Computed values

Q: What does optB88-vdW//r²SCAN+rVV10 give for the reaction O-H* + SiMe3(OMe) → O-SiMe3* + MeOH (SiMe3(OMe) = methoxytrimethylsilane) on methylated amorphous SiO2 (a model of SiOCH), with 2.8 Si-CH3 and 1.4 OH per nm² (1.45 nm² cell) (remark: not checked against measurements; one patch of a glass that a learned potential made; the slab may have a lower form)?
A: The reaction energy (from the separated reactants to the adsorbed products) is -1.06 eV, the reaction energy (from the separated reactants to the separated products) is -0.53 eV and the desorption energy of the gaseous product is 0.54 eV.

Task: estimate the rev-vdW-DF2//r²SCAN+rVV10 result for the reaction O-H* + Hf(NMe2)4 → O-Hf(NMe2)3* + HNMe2 (first ligand exchange) on hydroxylated monoclinic HfO2(001), with 7.6 bridging OH per nm² (1.06 nm² cell) (remark: not checked against measurements).
Answer: adsorption energy before reaction (negative if bound) -1.74 eV, reaction energy (from the separated reactants to the separated products) -1.90 eV, reaction energy (from the separated reactants to the separated products, at the best site found) -2.40 eV, reaction energy (from the separated reactants to the adsorbed products, before desorption) -2.07 eV and desorption energy of the gaseous product 0.16 eV

Q: What does r²SCAN on r²SCAN+rVV10 geometries give for a C atom (bonded to O and Ru, and to 2 Mo of the surface) of intact adsorbed RuCpEt(CO)2 on (110) surface of molybdenum with a 2×1 superstructure of oxygen in threefold hollows at half-monolayer coverage (areal coverage of 0.89 per square nanometer)?
A: The Bader charge of C (ground state) is 0.45 e, the Bader charge of C (with the core hole, counting its charge) is -0.23 e and the adsorbate's gain of Bader electrons with the core hole (which overstates the charge transfer) is 0.95.

Q: What does ωB97M-V/C-PCM//B3LYP-D4 give for germanium-silicon bond oxidation by an aqueous etchant of H₂O₂ plus HCl in the GeH₂(SiH₃)-SiH₃ cluster used to model SiGe (concerted oxidation pathway, 3 extra explicit waters, 1 mol L⁻¹ pre-associated etchant) (remark: this method missed its lab check; ωB97M-V's barriers for Ge and SiGe are far above those from measured etch rates)?
A: The Gibbs energy barrier at 25 °C (largest rise from the reactants or any minimum reached first) is 144.2 kJ/mol and the log10 of the Eyring rate per bond in s⁻¹ (25 °C, 1 mol/L of preassociated etchant) is -12.5.

Q: What does PBE0-D3(BJ)/SMD//B3LYP-D4 with no outer waters give for the aqueous equilibrium [Ti(C6H4O2)(OH)2(H2O)2] + C6H6O2 ⇌ [Ti(C6H4O2)2(H2O)2] + 2 H2O (ligand, in any protonation state: catecholate) (remark: not checked against measurements, and ωB97M-V/SMD's mean absolute error on binding constants is 8.1 log units)?
A: The log10 of the equilibrium constant at 25 °C is 2.9.

Q: What does a collision-limit estimate on r²SCAN-D4//PBE0-D3(BJ) give for the gas-phase reaction VF3 → VF2 + F (remark: not checked against measurements)?
A: The log10 of an upper bound on the high-pressure rate constant in s⁻¹ (200 °C) is -41.3, the log10 of an upper bound on the high-pressure rate constant in s⁻¹ (300 °C) is -31.3 and the log10 of an upper bound on the high-pressure rate constant in s⁻¹ (400 °C) is -24.3.

Task: estimate the r²SCAN+rVV10 result for the reaction P (second layer) + Si (top layer) → P (top layer) + Si (second layer) (direct exchange between the top two layers; the two bonded atoms swap places directly, with no adatom or vacancy to help) on clean Si(001)-(2×1) under +3.0% biaxial strain (2.51 nm² surface cell) (remark: not checked against measurements; a bare dimer is flat rather than buckled in some state; on this stretched face a flat dimer may be lower).
Answer: reaction energy -0.74 eV

Q: What does hybrid DFT (HSE06) give for an As atom occupying a Zn lattice site in zincite (ZnO) (charge +2, spin 1/2, about C3v symmetry, nucleus: As with 4 O at 1.79 to 1.86 Å, part of the defect and with the most spin) (remark: this charge is never the stable one; the isotropic part lacks core polarization; in a test radical the isotropic part was over 25% off the all-electron value)?
A: The principal ⁷⁵As hyperfine value (smallest in size) is 4876 MHz, the principal ⁷⁵As hyperfine value (middle in size) is 4876 MHz and the principal ⁷⁵As hyperfine value (largest in size) is 4948 MHz.

Q: What does LAK on r²SCAN geometries give for Si (Fd-3m) with C on 3.12% of the Si sites (1.5×10²¹ cm⁻³) (periodic array of neutral dopants, at the undoped r2SCAN lattice, no spin-orbit coupling) (remark: not checked against measurements)?
A: The band velocity relative to the undoped band's (corrected for the array's band folding, conduction band, at the level that one electron per dopant would reach) is 0.95, the spectral weight kept by the unfolded band (conduction band, at the level that one electron per dopant would reach) is 91 %, the share of the band on C (conduction band, at the level that one electron per dopant would reach) is 3.4 % and the share of the band on the replaced atom before doping (conduction band, at the level that one electron per dopant would reach) is 3.1 %.

Task: estimate the LAK on r²SCAN geometries result for an O atom (bonded to 2 Ga and 1 Zn; 3.90 Å from the defect) at an O vacancy holding one H (charge +1; as H on metal; the missing O was bonded to 3 Ga; nearest metals Ga at 1.8 Å, Ga at 2.0 Å, Ga at 2.3 Å, Ga at 3.3 Å and Zn at 3.4 Å) in non-crystalline Ga-Zn oxide of metal composition Ga:Zn = 2:1 (remark: such values missed their lab check; a learned potential made the glass).
Answer: quadrupole coupling C_Q of ¹⁷O 5.63 MHz

Q: What does PBEsol on HSE06 geometries give for the vacancy–Al complex (V_O–Al_Zr) in ordered Hf₀.₅Zr₀.₅O₂ in Pc, monoclinic (polar orthorhombic phase, Hf and Zr in alternate (001) planes, charge +2, spin 1/2, on the O site with 2 Hf and 2 Zr at a mean 2.19 Å, about C1 symmetry, nucleus: Al with 6 O at 1.92 to 1.98 Å, part of the defect, 1.95 Å from the atom with the most spin)?
A: The quadrupole coupling eQVzz/h of ²⁷Al is 3.50 MHz and the net spin on the atom (in its Voronoi cell) is -0.006 electrons.

Q: What does rev-vdW-DF2 give for atomic C adsorbed on Al/Rh-terminated RhAl(110)?
A: The shortest bond from adsorbate C to surface Al is 1.91 Å and the shortest bond from adsorbate C to surface Rh is 2.10 Å.

Task: estimate the optB88-vdW//rev-vdW-DF2 result for the reaction Rh(acac)(CO)2* → Rh(acac)(CO)* + CO* on Rh(111) precovered with 10.2 O per nm² (1.57 nm² cell, acac: acetylacetonate) (remark: the same calculation in rev-vdW-DF2 missed its lab check on clean surfaces' barriers; DFT didn't follow the whole path; it binds differently on the clean surface).
Answer: energy of the transition state less that on the clean surface, both relative to the gas 2.05 eV

Task: estimate the r²SCAN+rVV10//rev-vdW-DF2 result for CH₃NHCH₂* → CH₃NHCH* + H* on W(110) (remark: the same calculation in rev-vdW-DF2 missed its lab check).
Answer: activation barrier from the adsorbed reactant 0.49 eV

Task: estimate the rev-vdW-DF2 result for the band of the twist of CH2 bonded to C and Si (mixed with the rock of CH3 bonded to C; the lower in wavenumber of 2 such; one mode per cell) at the reacting site after the step N-H* + Si(nPr)Cl3 → N-Si(nPr)Cl2* + HCl on (0001) surface of β-Si₃N₄ bearing 6.0 NH₂ and 6.0 NH per square nanometer (cell area 1.5 nm²) (remark: not checked against measurements; the product may have lower forms).
Answer: infrared intensity (per cell, field normal to the surface) 22 km/mol

Q: What does r²SCAN ΔSCF on r²SCAN+rVV10 geometries give for a C atom (in C9H15Pt; bonded to 2 H and C, and to 2 Ru of the surface) of the adsorbed product of the step Pt(MeCp)Me3 → C9H15Pt* + H* (Pt(MeCp)Me3 dissociates at a C-H bond of the ring's methyl) on Ru(0001) surface with a 1/4 ML p(2×2) oxygen adlayer in hcp hollow sites (areal coverage of 0.99 per square nanometer) (remark: not checked against measurements; the product may have lower forms)?
A: The core-level C 1s binding-energy shift (relative to C bonded to 3 H and C in gaseous Pt(MeCp)Me3, after adding the adsorbate-free surface's work function) is -1.68 eV, the initial-state part of the C 1s shift (relative to C bonded to 3 H and C in gaseous Pt(MeCp)Me3, after adding the adsorbate-free surface's work function) is 1.78 eV and the final-state (screening) part of the C 1s shift (relative to C bonded to 3 H and C in gaseous Pt(MeCp)Me3, after adding the adsorbate-free surface's work function) is -3.46 eV.